* AgAuSe4Sn2 (space group Fmm2, no. 42): r²SCAN+rVV10 λ_dip (reflectance) 470 nm, reflectance at the dip 29 %
* Fe5AlSi4 (space group P4/mmm): r²SCAN bare conduction-electron plasma energy Ep 4.09 eV, lowest bare plasma energy over all polarisations 3.34 eV, αs (opaque sample) 54 %, light transmittance τv of a 10 nm layer 24 %, mean interband ε″ (800–2500 nm) 8.1